| crystal | space group | functional | remark | result | experimental value |
|---|---|---|---|---|---|
| BaIn₂P₂ | P2₁/m, no. 11 | HSE06 | - | 300 K lattice thermal conductivity (LTC) along a from the Peierls–Boltzmann equation using HSE06 2.24 W/m-K; κph,b (300 K, HSE06 BTE) 4.21 W/m-K; lattice thermal cond. κ_latt ∥ c (T = 300 K, HSE06, Boltzmann eq.) 1.50 W/m-K; MFP below which phonons contribute 50% of κ_lat at room temperature (HSE06, BTE) 29.2 nm; orientation-averaged phonon thermal conductivity at room temperature excluding phonon-isotope scattering (BTE with the HSE06 hybrid functional) 2.64 W/m-K; proportion of heat-carrying phonon scattering due to 4-phonon interactions at room temperature (Peierls-Boltzmann equation, HSE06 hybrid functional) 9.2 % | - |
| ilmenite-type MgGeO₃ | R3̄, no. 148 | HSE06 | - | 300 K lattice thermal conductivity (LTC) along a from the Peierls–Boltzmann equation using HSE06 17.58 W/m-K; κph,b (300 K, HSE06 BTE) 17.58 W/m-K; lattice thermal cond. κ_latt ∥ c (T = 300 K, HSE06, Boltzmann eq.) 13.68 W/m-K; MFP below which phonons contribute 50% of κ_lat at room temperature (HSE06, BTE) 62.1 nm; orientation-averaged phonon thermal conductivity at room temperature excluding phonon-isotope scattering (BTE with the HSE06 hybrid functional) 16.71 W/m-K; proportion of heat-carrying phonon scattering due to 4-phonon interactions at room temperature (Peierls-Boltzmann equation, HSE06 hybrid functional) 3.0 % | - |
| LuZnGaO₄ | R3m, no. 160 | HSE06 | - | 300 K lattice thermal conductivity (LTC) along a from the Peierls–Boltzmann equation using HSE06 10.43 W/m-K; κph,b (300 K, HSE06 BTE) 10.43 W/m-K; lattice thermal cond. κ_latt ∥ c (T = 300 K, HSE06, Boltzmann eq.) 11.68 W/m-K; MFP below which phonons contribute 50% of κ_lat at room temperature (HSE06, BTE) 291.2 nm; orientation-averaged phonon thermal conductivity at room temperature excluding phonon-isotope scattering (BTE with the HSE06 hybrid functional) 10.90 W/m-K; proportion of heat-carrying phonon scattering due to 4-phonon interactions at room temperature (Peierls-Boltzmann equation, HSE06 hybrid functional) 17.3 % | - |
| CdSiAsP | I2₁2₁2₁, no. 24 | HSE06 | - | 300 K lattice thermal conductivity (LTC) along a from the Peierls–Boltzmann equation using HSE06 9.84 W/m-K; κph,b (300 K, HSE06 BTE) 9.45 W/m-K; lattice thermal cond. κ_latt ∥ c (T = 300 K, HSE06, Boltzmann eq.) 9.07 W/m-K; MFP below which phonons contribute 50% of κ_lat at room temperature (HSE06, BTE) 348.4 nm; orientation-averaged phonon thermal conductivity at room temperature excluding phonon-isotope scattering (BTE with the HSE06 hybrid functional) 9.61 W/m-K; proportion of heat-carrying phonon scattering due to 4-phonon interactions at room temperature (Peierls-Boltzmann equation, HSE06 hybrid functional) 10.5 % | - |
| CuPt-ordered GaAlAs₂ | - | HSE06 | - | 300 K lattice thermal conductivity (LTC) along a from the Peierls–Boltzmann equation using HSE06 46.44 W/m-K; κph,b (300 K, HSE06 BTE) 46.44 W/m-K; lattice thermal cond. κ_latt ∥ c (T = 300 K, HSE06, Boltzmann eq.) 39.24 W/m-K; MFP below which phonons contribute 50% of κ_lat at room temperature (HSE06, BTE) 211.6 nm; orientation-averaged phonon thermal conductivity at room temperature excluding phonon-isotope scattering (BTE with the HSE06 hybrid functional) 44.87 W/m-K; proportion of heat-carrying phonon scattering due to 4-phonon interactions at room temperature (Peierls-Boltzmann equation, HSE06 hybrid functional) 9.8 % | Al0.5Ga0.5As (alloy, F-43m): thermal conductivity = 11 W/(m K) (alloy) |
| La₂O₂(SO₄) | C2/c, no. 15 | HSE06 | - | 300 K lattice thermal conductivity (LTC) along a from the Peierls–Boltzmann equation using HSE06 2.13 W/m-K; κph,b (300 K, HSE06 BTE) 3.74 W/m-K; lattice thermal cond. κ_latt ∥ c (T = 300 K, HSE06, Boltzmann eq.) 3.65 W/m-K; MFP below which phonons contribute 50% of κ_lat at room temperature (HSE06, BTE) 11.4 nm; orientation-averaged phonon thermal conductivity at room temperature excluding phonon-isotope scattering (BTE with the HSE06 hybrid functional) 3.12 W/m-K; proportion of heat-carrying phonon scattering due to 4-phonon interactions at room temperature (Peierls-Boltzmann equation, HSE06 hybrid functional) 12.8 % | - |
| CuNi₂TeO₆ | P1, no. 1 | HSE06 | without scattering by spins | 300 K lattice thermal conductivity (LTC) along a from the Peierls–Boltzmann equation using HSE06 8.27 W/m-K; κph,b (300 K, HSE06 BTE) 7.24 W/m-K; lattice thermal cond. κ_latt ∥ c (T = 300 K, HSE06, Boltzmann eq.) 8.18 W/m-K; orientation-averaged phonon thermal conductivity at room temperature excluding phonon-isotope scattering (BTE with the HSE06 hybrid functional) 7.58 W/m-K; largest principal value of the lattice thermal conductivity tensor at room temperature (HSE06, phonon BTE) 8.56 W/m-K | - |
| Ga₂GeTe | I4̄2d, no. 122 | HSE06 | - | 300 K lattice thermal conductivity (LTC) along a from the Peierls–Boltzmann equation using HSE06 9.76 W/m-K; κph,b (300 K, HSE06 BTE) 9.76 W/m-K; lattice thermal cond. κ_latt ∥ c (T = 300 K, HSE06, Boltzmann eq.) 8.81 W/m-K; MFP below which phonons contribute 50% of κ_lat at room temperature (HSE06, BTE) 92.6 nm; orientation-averaged phonon thermal conductivity at room temperature excluding phonon-isotope scattering (BTE with the HSE06 hybrid functional) 9.70 W/m-K; proportion of heat-carrying phonon scattering due to 4-phonon interactions at room temperature (Peierls-Boltzmann equation, HSE06 hybrid functional) 10.0 % | - |
| Mg₂ZnO₃ | P3̄m1, no. 164 | HSE06 | - | 300 K lattice thermal conductivity (LTC) along a from the Peierls–Boltzmann equation using HSE06 13.74 W/m-K; κph,b (300 K, HSE06 BTE) 13.74 W/m-K; lattice thermal cond. κ_latt ∥ c (T = 300 K, HSE06, Boltzmann eq.) 8.76 W/m-K; MFP below which phonons contribute 50% of κ_lat at room temperature (HSE06, BTE) 12.9 nm; orientation-averaged phonon thermal conductivity at room temperature excluding phonon-isotope scattering (BTE with the HSE06 hybrid functional) 12.52 W/m-K; proportion of heat-carrying phonon scattering due to 4-phonon interactions at room temperature (Peierls-Boltzmann equation, HSE06 hybrid functional) 9.1 % | - |
| Mg₃ZnTe₄ | P4̄3m, no. 215 | HSE06 | - | 300 K lattice thermal conductivity (LTC) along a from the Peierls–Boltzmann equation using HSE06 11.39 W/m-K; κph,b (300 K, HSE06 BTE) 11.39 W/m-K; lattice thermal cond. κ_latt ∥ c (T = 300 K, HSE06, Boltzmann eq.) 11.39 W/m-K; MFP below which phonons contribute 50% of κ_lat at room temperature (HSE06, BTE) 197.4 nm; orientation-averaged phonon thermal conductivity at room temperature excluding phonon-isotope scattering (BTE with the HSE06 hybrid functional) 11.83 W/m-K; proportion of heat-carrying phonon scattering due to 4-phonon interactions at room temperature (Peierls-Boltzmann equation, HSE06 hybrid functional) 16.8 % | - |
| SrIn2P2 | P63/mmc | HSE06 | - | 300 K lattice thermal conductivity (LTC) along a from the Peierls–Boltzmann equation using HSE06 7.70 W/m-K; κph,b (300 K, HSE06 BTE) 7.70 W/m-K; lattice thermal cond. κ_latt ∥ c (T = 300 K, HSE06, Boltzmann eq.) 5.23 W/m-K; MFP below which phonons contribute 50% of κ_lat at room temperature (HSE06, BTE) 56.5 nm; orientation-averaged phonon thermal conductivity at room temperature excluding phonon-isotope scattering (BTE with the HSE06 hybrid functional) 6.91 W/m-K; proportion of heat-carrying phonon scattering due to 4-phonon interactions at room temperature (Peierls-Boltzmann equation, HSE06 hybrid functional) 6.9 % | - |
| Zn₃Ta₂O₈ | C2/c, no. 15 | HSE06 | - | 300 K lattice thermal conductivity (LTC) along a from the Peierls–Boltzmann equation using HSE06 7.31 W/m-K; κph,b (300 K, HSE06 BTE) 6.39 W/m-K; lattice thermal cond. κ_latt ∥ c (T = 300 K, HSE06, Boltzmann eq.) 6.45 W/m-K; MFP below which phonons contribute 50% of κ_lat at room temperature (HSE06, BTE) 112.3 nm; orientation-averaged phonon thermal conductivity at room temperature excluding phonon-isotope scattering (BTE with the HSE06 hybrid functional) 6.55 W/m-K; proportion of heat-carrying phonon scattering due to 4-phonon interactions at room temperature (Peierls-Boltzmann equation, HSE06 hybrid functional) 6.2 % | - |